Simulation summary

Compound	Space group	Theory	max. AM spin splitting [eV]	Mean altermagnetic band splitting [eV]	Stabilization energy of the best altermagnetic state over the best non-altermagnetic state [meV per magnetic atom]
FeF4	Fdd2	r2SCAN+U	0.33	0.045	1.8